Simulation summary

With a calculation of effective masses (r2SCAN on HSE06's structure, without spin-orbit coupling), we obtain for PN (space group Pnma) a mean hole effective mass m_h* of 0.83 m0, a DOS effective mass of electrons m_de of 1.98 m0, a lightest principal electron mass of 0.33 m0, a maximum directional electron effective mass of 2.29 m0, an interband spacing to the next-higher band at the electron band edge of 0.26 eV and a r²SCAN hole DOS mass m_dh of 1.87 m0.
Calculations on clinoenstatite-type MgGeO₃ with r2SCAN, averaged at 300 K yield a mean hole effective mass m_h* of 2.19 m0.
Calculations on half-Heusler LiMgSb (space group F-43m) with r2SCAN, averaged at 300 K yield a mean hole effective mass m_h* of 0.48 m0.
Calculations on PdIBr (space group I4₁) with r2SCAN+rVV10, averaged at 300 K yield a mean hole effective mass m_h* of 2.86 m0.
With r2SCAN+rVV10, averaged at 300 K, we obtain for Rb₂AgAuBr₆ (space group C2/m) a mean hole effective mass m_h* of 0.53 m0.
Calculations on wolframite-type GaTaO₄ (space group P2/c) with r2SCAN, averaged at 300 K yield a mean hole effective mass m_h* of 2.68 m0.
Calculations on Ruddlesden-Popper Ba₂PbO₄ with a calculation of effective masses (r2SCAN on HSE06's structure, without spin-orbit coupling) yield a mean hole effective mass m_h* of 1.96 m0, a DOS effective mass of electrons m_de of 0.47 m0, a lightest principal electron mass of 0.44 m0, a maximum directional electron effective mass of 0.50 m0, an interband spacing to the next-higher band at the electron band edge of 2.99 eV and a density of states effective mass of holes m_dh of 6.96 m0.
With r2SCAN+rVV10, averaged at 300 K, we obtain for CuHgSI (space group Pna2₁) a mean hole effective mass m_h* of 1.36 m0.
Calculations on ZnWO₄ (space group P2/c) with r2SCAN, averaged at 300 K yield a mean hole effective mass m_h* of 2.17 m0.
With r2SCAN+rVV10, averaged at 300 K, we obtain for LiSr₂CuSb₂ (space group P-6m2) a mean hole effective mass m_h* of 0.232 m0.
Calculations on Si₁₂O₂₃ (space group P2₁) with r2SCAN, averaged at 300 K yield a mean hole effective mass m_h* of 0.88 m0.
With r2SCAN, without spin-orbit coupling, averaged at 300 K, we obtain for CuZn4PS3 (space group P3m1) a mean hole effective mass m_h* of 0.27 m0.
Calculations on ZnAl2O4 spinel (space group Fd-3m) with a calculation of effective masses (r2SCAN on HSE06's structure, without spin-orbit coupling) yield a mean hole effective mass m_h* of 1.84 m0, a DOS effective mass of electrons m_de of 0.37 m0, a lightest principal electron mass of 0.38 m0, a maximum directional electron effective mass of 0.38 m0, an interband spacing to the next-higher band at the electron band edge of 3.42 eV and a density of states effective mass of holes m_dh of 7.91 m0.
With a calculation of effective masses (r2SCAN on HSE06's structure, without spin-orbit coupling), we obtain for PbSb2O6-type CaSb₂O₆ (space group P-31m) a mean hole effective mass m_h* of 4.78 m0, a DOS effective mass of electrons m_de of 0.42 m0, a lightest principal electron mass of 0.38 m0, a maximum directional electron effective mass of 0.56 m0, an interband spacing to the next-higher band at the electron band edge of 3.13 eV and a density of states effective mass of holes m_dh of 7.53 m0.
Calculations on K₂O₂ (space group Cmce) with a calculation of effective masses (r2SCAN on HSE06's structure, without spin-orbit coupling) yield a mean hole effective mass m_h* of 8.29 m0, a DOS effective mass of electrons m_de of 2.05 m0, a lightest principal electron mass of 0.74 m0, a maximum directional electron effective mass of 1.95 m0, an interband spacing to the next-higher band at the electron band edge of 1.72 eV and a density of states effective mass of holes m_dh of 9.73 m0.
Calculations on LiYS₂ (space group R-3m) with r2SCAN, averaged at 300 K yield a mean hole effective mass m_h* of 0.97 m0.
With r2SCAN, averaged at 300 K, we obtain for rocksalt MnO (space group Fm-3m) a mean hole effective mass m_h* of 1.43 m0.
Calculations on AgMgInBr6 (space group R3) with r2SCAN, averaged at 300 K yield a mean hole effective mass m_h* of 6.79 m0.
Calculations on Ba7HfSn6O21 (space group R-3) with a calculation of effective masses (r2SCAN on HSE06's structure, without spin-orbit coupling) yield a mean hole effective mass m_h* of 2.03 m0, a DOS effective mass of electrons m_de of 0.27 m0, a lightest principal electron mass of 0.27 m0, a maximum directional electron effective mass of 0.27 m0, an interband spacing to the next-higher band at the electron band edge of 3.06 eV and a density of states effective mass of holes m_dh of 6.50 m0.
Calculations on Sr₂YTaO₆ (space group I4/m) with a calculation of effective masses (r2SCAN on HSE06's structure, without spin-orbit coupling) yield a mean hole effective mass m_h* of 3.44 m0, a DOS effective mass of electrons m_de of 2.87 m0, a lightest principal electron mass of 0.55 m0, a maximum directional electron effective mass of 1.15 m0, an interband spacing to the next-higher band at the electron band edge of 0.00 eV and a density of states effective mass of holes m_dh of 17.67 m0.
With r2SCAN, averaged at 300 K, we obtain for SrZnO₂ (space group Pnma) a mean hole effective mass m_h* of 2.214 m0.
With r2SCAN, without spin-orbit coupling, averaged at 300 K, we obtain for Na₂BaP₂ (space group I4/mmm) a mean hole effective mass m_h* of 0.55 m0.
With r2SCAN, averaged at 300 K, we obtain for CaMgCdN₂ (space group P3m1) a mean hole effective mass m_h* of 1.42 m0.
Calculations on Mg₃TeO₆ (space group R3) with r2SCAN, averaged at 300 K yield a mean hole effective mass m_h* of 6.968 m0.
With a calculation of effective masses (r2SCAN on HSE06's structure, without spin-orbit coupling), we obtain for alpha-AgSbS₂ (space group C2/c) a mean hole effective mass m_h* of 1.53 m0, a DOS effective mass of electrons m_de of 1.23 m0, a lightest principal electron mass of 0.52 m0, a maximum directional electron effective mass of 2.60 m0, an interband spacing to the next-higher band at the electron band edge of 0.44 eV and a density of states effective mass of holes m_dh of 2.89 m0.
With r2SCAN+rVV10, averaged at 300 K, we obtain for ordered Ge₀.₅Si₀.₅As (space group P6₃/mmc) a mean hole effective mass m_h* of 0.25 m0.
With a calculation of effective masses (r2SCAN on HSE06's structure, without spin-orbit coupling), we obtain for LaGeSbO6 (space group P312) a mean hole effective mass m_h* of 3.50 m0, a DOS effective mass of electrons m_de of 0.50 m0, a lightest principal electron mass of 0.47 m0, a maximum directional electron effective mass of 0.60 m0, an interband spacing to the next-higher band at the electron band edge of 0.98 eV and a density of states effective mass of holes m_dh of 12.31 m0.
Calculations on Rb₄PdS (space group I4₁/amd) with r2SCAN+rVV10, averaged at 300 K yield a mean hole effective mass m_h* of 1.62 m0.
In experiments on MoSe2 (phase not stated), the hole mass is 0.75 m_e (monolayer, spin-resolved, heavier of two spin-split valence bands). Calculations on 3R-MoSe₂ with r2SCAN+D4, averaged at 300 K yield a mean hole effective mass m_h* of 0.90 m0.
With PBE, averaged at 300 K, we obtain for Cu₃TaSe₃S (space group R3m) a mean hole effective mass m_h* of 0.93 m0.
Calculations on GeCl₂ (space group C2/c) with r2SCAN, averaged at 300 K yield a mean hole effective mass m_h* of 0.55 m0.
Calculations on GaAlS₃ (space group Cc) with r2SCAN+rVV10, averaged at 300 K yield a mean hole effective mass m_h* of 1.64 m0.